First-principles data

[r2SCAN] SrMgZnSn₂ (space group I4̄m2): abs. cross section per particle volume (small sphere in water, 400–700 nm) = 11 μm²/μm³, abs. cross section per particle volume (small sphere in water, 700–1350 nm) = 3.6 μm²/μm³